formula	symmetry	method	result
Pt$_{4}$B$_{3}$	C2/m, monoclinic	r2SCAN meta-GGA	G-modulus 57.1 GPa; Young's modulus 160 GPa
HfIr3	P63/mmc	GGA-PBE	magnetic moment 0.00 Bohr magnetons per atom
Cu$_{3}$CdO$_{6}$H$_{6}$Cl$_{2}$	R$\bar{3}$m, rhombohedral	GGA-PBEsol	bandwidth W of the frontier d band 1.20 eV; largest hopping integral in the frontier d bands 0.168 eV; dimensionality of the network of ions linked by large transfer integrals 2; energy spread of the frontier d-orbital levels 0.00 eV
laitakarite (Bi$_{4}$Se$_{3}$)	-	r²SCAN+rVV10	enthalpy of formation -0.31 eV/atom